Computed values

Calculations on Cu2SiSTeSe (P21) with DFT-r2SCAN yield a density of 5.164 g/cm^3, a ⟨d<sub>NN</sub>⟩ of 2.289 angstrom, a unit-cell edge length a of 6.727 angstrom, a b of 6.373 angstrom, a lattice parameter c of 6.749 angstrom and a conventional-cell β of 118.9 °.
Calculations on hexagonal CsZnP (P-6m2, No. 187) with DFT-r2SCAN yield a density of 4.492 g/cm^3, a ⟨d<sub>NN</sub>⟩ of 2.828 angstrom, a unit-cell edge length a of 4.095 angstrom, a lattice parameter c of 5.836 angstrom and a ⟨d<sub>NN</sub>⟩ (Cs site, 12-fold coordination) of 3.756 angstrom.